H-decorated O vacancy near the interface of amorphous SiO₂ on amorphous InGaZnO₄, 1.5 Å into the amorphous SiO2 from interface 2 by HSE06 (remark: one site in one model; includes a wider rearrangement of the stack; an unsure charge correction; the passivant doesn't stay bonded at the defect; not checked against measurements) => passivation reaction energy (negative if exothermic) exchanging atoms with H2 molecules (Fermi level at mid-gap of amorphous InGaZnO4) -2.07 eV
monoclinic ZrO₂(1̄11) hydroxylated to 4.5 bridged OH groups/nm², Zr atom (in C7H10NZr; bonded to N and 6 C, and to 2 O of the surface) of the adsorbed product of the step O-Zr(C5H5)(NMe2)2* → O-Zr(C5H5)(NMeCH2)* + HNMe2 (earlier: ZrCp(NMe2)3 binds at O-H and loses NMe2 as HNMe2), coverage 0.75 per nm² by HSE06 ΔSCF on r2SCAN+rVV10 geometries (remark: its lab check passed, but had no case like this; the product may have lower forms; less sure for a transition metal in a compound) => core-level Zr 3d5/2 binding-energy shift (relative to the substrate's own line) -1.36 eV
Al–As bond cleavage in Al(OH)₂(H₂O)-AsH₂ (a cluster model of AlAs) by HCl in aqueous solution, 3 further explicit waters, etchant at 1 mol/L, its parts already together, direct path with no adduct by ωB97M-V/SMD//B3LYP-D4 (remark: this method missed its lab check; includes the metal's uptake of water; the metal may hold too few waters) => electronic energy of the reactant complex relative to the separated reactants -84.3 kJ/mol, electronic energy of the first transition state relative to the separated reactants (H transfer) -24.3 kJ/mol, electronic energy of the intermediate relative to the separated reactants (with the bond whole and no new group other than water on the metal) -129.5 kJ/mol, electronic energy of the second transition state relative to the separated reactants (Al-Cl forms and Al-As breaks) -93.2 kJ/mol, electronic energy of the product complex relative to the separated reactants -140.9 kJ/mol
interstitial H near the Si₃N₄/Si(111) interface, 2.4 Å into the Si from interface 2, bonded to 1 Si at charge +1, bonded to 1 Si at charge -1, Fermi level at the VBM of Si, against H2 molecules by HISS (remark: one site in one model; not checked against measurements) => formation energy (charge +1) -0.73 eV, formation energy (charge 0) 1.25 eV, formation energy (charge -1) 2.62 eV
the reaction SiH2I2* → SiH2I* + I* on Si-terminated tetragonal WSi2(112) precovered with 8.0 Cl per nm², 1.24 nm² cell by optB88-vdW//rev-vdW-DF2 (remark: the same calculation in rev-vdW-DF2 missed its lab check on clean surfaces' barriers; the surface itself rearranges; the layer rearranges into a lower form than its reference; the layer has a lower arrangement that the search missed; counts from the reactant's rearranged layer; the top may be too high, as its layer is in a higher form than the reactant's; may include a further rebuilding of the surface; no saddle, and the path may rise further) => energy of the proposed path's top above the adsorbed reactant 2.63 eV
GaAlSb₂ (P4̄m2, No. 115), Mgᵢ defect, an ordered alloy by r2SCAN+rVV10 with HSE06 band edges (remark: a lower state may be missing) => zero phonon line (hole capture at charge +1) 0.85 eV, relaxation energy (hole capture at charge +1) 0.07 eV, emission width at 300 K (hole capture at charge +1) 0.14 eV
N on O's site with added F near the interface of amorphous Al2O3 on amorphous InGaZnO4, 6.5 Å into the amorphous InGaZnO4 from interface 1 by HSE06 (remark: one site in one model; includes a wider rearrangement of the stack; its depth differs with its charge; not checked against measurements) => binding energy (positive if bound) relative to a free F atom (charge +1 before and after) 3.94 eV, binding energy (positive if bound) relative to a free F atom (charge 0 before and after) 4.35 eV, binding energy (positive if bound) relative to a free F atom (Fermi level at the CBM of amorphous InGaZnO4) 3.80 eV
bare AlN(10-10), ordered monolayer of the carboxylic acid C12H24O2 (R-COOH → RCOO* + H*, R = undecyl, H* on a surface anion), 2.59 molecules per nm², 2 per cell by rev-vdW-DF2 (remark: this kind of calculation missed its lab check) => monolayer thickness (from the uncoated surface's top atom to the molecules', not counting H) 9.4 Å